Stillinger-Weber (force field) predicts that ordered HgS$_{0.5}$Te$_{0.5}$ (P$\bar{4}$m2, no. 115) (same cell size and shape as Cd$_2$STe) has a lowest optical phonon at the zone centre (negative if imaginary) of 63.87 cm⁻¹.
MACE-MPA-0+D3(BJ) (machine-learned potential) predicts that Y$_3$NbO$_7$ (Cmcm, no. 63) has a lowest optical phonon at the zone centre (negative if imaginary) of -92.58 cm⁻¹.